Computed values

According to r²SCAN, an ordered alloy with Be substituting for 1 of 8 Al atoms in AlN (P6$_{3}$mc) (wurtzite structure, neutral Al7BeN8 cell of symmetry P3m1, in tension along [0001], other stresses relaxed) has a Be-N bond length (most elongated bond of this type) under a tensile strain of 10% of 1.930 Å and a Be-N bond length (most elongated bond of this type) under a tensile strain of 11.2% of 2.058 Å.
According to r²SCAN, an ordered alloy with Be substituting for 1 of 8 Ga atoms in GaN (P6$_{3}$mc) (wurtzite structure, neutral Ga7BeN8 cell of symmetry P3m1, in tension along [0001], other stresses relaxed) has a Be-N bond length (most elongated bond of this type) under a tensile strain of 9.4% of 2.223 Å, a Be-N bond length (most elongated bond of this type) under a tensile strain of 9.7% of 2.355 Å, a Be-N bond length (most elongated bond of this type) under a tensile strain of 10% of 2.740 Å and a Be-N bond length (most elongated bond of this type) under a tensile strain of 12.5% of 3.058 Å.